Relaxed structures from a DFT study of the gas-phase oxidative addition RuCl2(CO)2 + CH3CH2I → Ru(C2H5)Cl2I(CO)2

They can include metastable forms and fragments. Learned potentials proposed many of the starting structures.

A free molecule (4 C, 2 Cl, 5 H, 1 I, 2 O and 1 Ru atoms, singlet), relaxed in ωB97X-D3(BJ):
15
pbc="F F F"
Ru 0.38 -0.072 0.484
C -0.578 -0.429 -1.37
H 0.122 -0.883 -2.075
H -1.542 -0.939 -1.299
C -0.588 1.046 -1.317
H -0.095 1.502 -0.362
H 0.079 1.507 -2.057
H -1.59 1.492 -1.264
C -1.244 -0.147 1.501
O -2.2 -0.195 2.108
C 1.498 -0.841 1.871
O 2.2 -1.195 2.68
Cl 0.976 1.883 1.649
Cl 2.371 0.02 -0.775
I 0.21 -2.749 0.226

The reactants' complex (4 C, 2 Cl, 5 H, 1 I, 2 O and 1 Ru atoms, singlet), relaxed in ωB97X-D3(BJ):
15
pbc="F F F"
Ru -0.578 -0.651 -1.619
C -2.062 -1.323 -2.572
O -2.949 -1.739 -3.143
C 0.006 -2.334 -1.336
O 0.392 -3.392 -1.146
Cl 0.613 -0.204 -3.573
Cl -1.845 -0.42 0.324
C 0.435 1.934 1.939
H -0.521 2.027 1.404
H 1.071 2.797 1.692
H 0.224 1.961 3.021
C 1.111 0.62 1.6
H 0.465 -0.244 1.791
H 2.08 0.486 2.099
I 1.559 0.481 -0.48
